DFT results

- ThCl4 (I41/a), gap: HSE06: the Bethe-Salpeter equation (on r2SCAN's bands) BSE binding energy of the lowest singlet exciton 1.006 eV, first bright exciton energy above S_1 92 meV, E(S_1) − E(T_1) 59.4 meV
- SnLuKO4 (No. 62), gap: HSE06: the Bethe-Salpeter equation (on r2SCAN's bands) BSE binding energy of the lowest singlet exciton 0.357 eV, first bright exciton energy above S_1 57 meV, energy of the first non-dark singlet exciton relative to the lowest singlet 0.000 meV
- Ba2P7I (P21/m), gap: HSE06: the Bethe-Salpeter equation (on r2SCAN's bands) BSE binding energy of the lowest singlet exciton 0.280 eV